We ran BEEF-vdW on cubic Co₆BSnPb (space group F-43m, #216) and found that its electronic DOS in a window of about ±0.4 eV centered on the Fermi energy is 1.237 states/eV per atom, its near-EF spin polarization is -41.07 % and its maximum spin magnetic moment on a single atom is 0.600 μ_B.
We ran HSE06 on gold at the cobalt position in L12 TaCo₃ (space group Pm-3m, #221) (1 of 24 replaced) and found that its electronic DOS in a window of about ±0.4 eV centered on the Fermi energy is 0.436 states/eV per atom.